Calculated properties

PBEsol predicts that the band of the antisymmetric C-H stretch of CH3 bonded to three Ru (2 modes per cell) at the reacting site after the step NMe2* → NMe* + CH3* (earlier: NMe2 is adsorbed alone) on bare (0001)-oriented Ru (simulation cell of 1.0 nm²) (remark: such values missed their lab check in r2SCAN+rVV10; the product may have lower forms) has a harmonic band position averaged over modes with intensities as weights of 2714 cm⁻¹.